DFT results

InSrBa₂ in P4/mmm, tetragonal, La_Sr, 1 in 8 by SevenNet-l3i5 (machine-learned potential) -> ΔE_sub 0.76 eV